Calculations on the (11-20) face of SnPbTe2 (R-3m, rhombohedral) (9.0 Å thick layer) with DFT (LDA) yield an electron affinity of 4.18 eV. Calculations on a neutral O interstitial in K4ThO4 (C2/m) (27-atom cell) with DFT (r2SCAN) yield a largest shift of a host atom of 0.155 Å. Calculations on a slab cut parallel to the (100) plane of GaPd2Sr2 (roughly 10 angstroms thick, using the ordered phase's crystallographic axes, outermost strontium atoms replaced by barium) with DFT-PBEsol yield a mean distance to the nearest neighbour of 2.705 Å, a height between the outermost atoms of 8.662 Å and a distance from a replaced site to the nearest atom of the rest of the film of 3.029 Å. Calculations on Al substituting for Ag in L12 InAg3 (1 out of 24) with DFT (r2SCAN) yield a density of states within about 0.4 eV of the Fermi level of 0.282 states/eV per atom. With DFT-PBEsol, we obtain for the (11-20) surface of TiPo (P63/mmc) (5.6 Å film) a surface energy of 0.73 J/m2. With DFT (r2SCAN), we obtain for a neutral Au-site vacancy in Au2Nb (I4/mmm, tetragonal) (27-atom supercell) a mean outward shift of the defect site's first shell of neighbours of -0.035 Å and a largest shift of a host atom of 0.100 Å. Calculations on ZnNiCoZr (F-43m, cubic) with DFT (LDA) yield a density of states within about 0.4 eV of the Fermi level of 0.750 states/eV per atom. Calculations on a neutral Ca-on-Cd antisite defect in Cd2CaCs2Te4 (C2/m, monoclinic) (36-atom supercell) with hybrid DFT (HSE06) yield a calculated widest gap near the Fermi level of 2.379 eV and a calculated gap between filled and empty levels of 2.379 eV.